Simulation summary

Compound, Symmetry, Case, Theory, Remark, Result
"the aqueous oxidation of the Si-Si bond of SiHF-Si on an edge of a ten-atom cage cut from silicon and capped with H, as on a (100) face (a cluster model of silicon) by H2SO5", -, "3 further explicit waters, etchant at 1 mol/L, its parts already together, multistep oxidation", r2SCAN-D4/SMD//B3LYP-D4, this method missed its lab check, "Gibbs energy of the reactant complex relative to the separated reactants (25 °C) 33.7 kJ/mol; Gibbs energy of the first transition state relative to the separated reactants (Si-O forms and H transfer, 25 °C) 82.8 kJ/mol; Gibbs energy of the intermediate relative to the separated reactants (adduct, 25 °C) 73.7 kJ/mol; Gibbs energy of the second transition state relative to the separated reactants (Si-O forms, Si-Si breaks, O-O breaks and H transfer, 25 °C) 70.3 kJ/mol; Gibbs energy of the product complex relative to the separated reactants (25 °C) -459.0 kJ/mol"
"SiBCN glass (H atomic fraction 8%, model stoichiometry Si28B24N54C8H10)", -, "reaction B-C + CH3OH → B-OCH3 + H-C of one molecule with one B-C bond, one site chosen for a low TS energy: bond length 1.64 Å, B under attack bound to 1 N and 2 C, departing C bound to 2 B and 2 Si at 91°, 117° and 121° from the bond", PBE0-D3(BJ) on r2SCAN+rVV10 geometries, the same calculation in r2SCAN+rVV10 missed its lab check on reaction energies; the glass is a bond-switching model; this glass's gap and easiest reactions may be those of defects; the molecule splits at another bond first, "reaction energy (from the free gas and the empty glass, negative if favourable) -2.06 eV"
amorphous In-Ga-Zn oxide (In:Ga:Zn = 1:1:2), -, "O atom (bonded to 3 In and 1 Zn; 3.26 Å from the defect) at interstitial H (charge +1; as a hydroxyl; nearest metals In at 2.7 Å, In at 2.8 Å, Zn at 2.9 Å, Zn at 2.9 Å and Ga at 3.1 Å)", r2SCAN, "not checked against measurements; a learned potential made the glass; without the cell's charged background, about 0.2 eV higher per unit of positive charge; with the core hole its sign may differ", initial-state O 1s binding-energy shift (relative to its element's mean in the defect-free film) 0.36 eV; initial-state O 1s binding-energy shift (relative to the same atom without the defect) 0.02 eV
bond-breaking step that turns adsorbed CH2NH2 into adsorbed CHNH2 plus hydrogen adatom on Al/Ru-terminated RuAl(110), -, -, optB88-vdW//rev-vdW-DF2, not checked against measurements, reaction energy (each species adsorbed separately) -0.21 eV
anatase TiO2, I41/amd, "Pd migration by the interstitial mechanism, path: the lowest for long-range travel, charge +2", r2SCAN, not checked against measurements, lowest principal value of the saddle's elastic dipole less the ground state's orientation average (positive if it expands the crystal) -3.5 eV; middle principal value of the saddle's elastic dipole less the ground state's orientation average (positive if it expands the crystal) 4.6 eV; highest principal value of the saddle's elastic dipole less the ground state's orientation average (positive if it expands the crystal) 10.0 eV
"the aqueous cleavage of the Ge-Ge bond of Ge(OH)2-Ge on an edge of a ten-atom cage cut from germanium and capped with H, as on a (100) face (a cluster model of germanium) by F⁻", -, "3 further explicit waters, etchant at 1 mol/L, associative path", LC-ωPBE-D3(BJ)/SMD//B3LYP-D4, this method missed its lab check; ωB97M-V's barriers for Ge and SiGe are far above those from measured etch rates, "Gibbs energy barrier at 25 °C (largest rise from the reactants or any minimum reached first) 137.9 kJ/mol; log10 of the Eyring rate per bond in s⁻¹ (25 °C, 1 mol/L of etchant) -11.4"
unpassivated (010) face of β-Ga2O3, -, "ordered monolayer of the alcohol C8H18O (R-OH → RO* + H*, R = octyl, H* on a surface anion)", r2SCAN+rVV10 on rev-vdW-DF2 geometries, "not checked against measurements; the uncoated surface has a lower, rebuilt form; a small difference, which magnifies errors; at one density or more, includes a rearrangement of the surface", "reaction energy per added molecule (on going from 1.46 to 2.91 per nm², negative if favourable) -2.1 eV; reaction energy per added molecule (on going from 2.91 to 4.37 per nm², negative if favourable) -2.3 eV"
tetragonal MoSi2, I4/mmm, "V_Si–H complex, H with 1 Mo and 4 Si neighbors", r2SCAN, -, vibrational energy ħω of H in the fixed host (lowest of three modes) 40 meV; vibrational energy ħω of H in the fixed host (middle of three modes) 40 meV; vibrational energy ħω of H in the fixed host (highest of three modes) 213 meV
clean Rh(111), -, "ordered monolayer of the alcohol C4H10O (R-OH → RO* + ½ H2, R = butyl), packing density 4.02 molecules/nm², 1 per supercell", rev-vdW-DF2, this kind of calculation missed its lab check; such changes were mostly too negative, change in work function on coating -2.04 eV
amorphous indium-zinc oxide (1:3 In:Zn), -, "O atom (of a hydroxyl; neighbours Zn at 1.97 Å (which has 4 O), Zn at 2.07 Å (4 O), In at 2.27 Å (5 O); H at 0.969 Å; 0.97 Å from the defect) at interstitial H (charge +1; as a hydroxyl; nearest metals Zn at 2.4 Å, Zn at 2.5 Å, Zn at 2.7 Å, In at 2.8 Å and Zn at 3.0 Å)", HSE06 ΔSCF on r2SCAN geometries, "a learned potential made the glass; without the cell's charged background, about 0.2 eV higher per unit of positive charge", core-level O 1s binding-energy shift (relative to its element's mean in the defect-free film) 2.64 eV
"hydroxylated α-cristobalite SiO2(101) (single silanols, 4.9 OH/nm²)", -, "band of the bend of OH bonded to Si (mixed with the Si-O stretch of OH bonded to Si; motion of the slab's own bonds; one mode per cell) at the reacting site before the step O-H* + Ru(EtCp)(dmpd) → O-Ru(EtCp)* + Hdmpd (dmpd = 2,4-dimethylpentadienyl), slab model with a cell area of 1.6 nm²", r2SCAN+rVV10, such values missed their lab check in r2SCAN+rVV10, harmonic wavenumber 983 cm-1
interstitial Ti in amorphous Si3N4, -, "charge state +1, E_F at midgap, averaged over the lowest-energy site of each cell", DD-PBE0 on r2SCAN geometries, not checked against measurements; a learned potential made the glass; the guest binds to a flaw of the glass in some cells, solution energy (against a free Ti atom) -4.84 eV
H_O (one H on an O site) in amorphous In-Hf-Zn oxide with In:Hf:Zn = 3:1:2, -, "charge state -1, H bonded to In (1.76 Å), closest O 2.39 Å away from H", r2SCAN, a learned potential made the glass; this method's wavenumbers just missed their lab check, highest harmonic wavenumber of H 1685 cm-1; Bader charge of H -0.44 e
cubic GaAs, -, "Zn dopant on a Ga site next to a missing As atom, charge +1, spin 1/2, about Cs symmetry, nucleus: As with 4 Ga at 2.45 to 2.46 Å, 6.19 Å from the atom with the most spin", HSE06, "this charge is never the stable one; the sign means little, as η is near 1", quadrupole coupling eQVzz/h of ⁷⁵As -4.08 MHz; field-gradient asymmetry η 0.92
bare In0.5Ga0.5As(110) surface, -, "surface Ga atom (bonded to 3 As, and to O of the adsorbate; 0.6 Å below the adsorbate-free surface's top heavy atom) beside intact adsorbed iPrOH, surface concentration Γ = 0.69 nm⁻²", HSE06 ΔSCF on r2SCAN+rVV10 geometries, "its lab check passed, but had no case like this; the alloy is an ordered stand-in", core-level Ga 2p3/2 binding-energy shift (relative to the substrate's own line) 0.12 eV
cubic ordered ZnSe0.25S0.75, P-43m, "As dopant on a Zn site, atomically ordered alloy", DD-RSH-CAM, -, zero phonon line (hole capture at charge 0) 2.27 eV; relaxation energy (hole capture at charge 0) 0.82 eV; mean phonon energy (hole capture at charge 0) 19 meV; lower bound on the Huang Rhys factor (hole capture at charge 0) 42.3; classical barrier to nonradiative capture (hole capture at charge 0) 0.64 eV; emission peak if radiative (hole capture at charge 0) 1.45 eV